Calculated properties

FeSi-type MnSi, dilute solid solution of phosphorus / r²SCAN (remark: it replaces Si; with a chemical potential of -0.14 eV for the replaced atom) / heat of solution from its element: -0.23 eV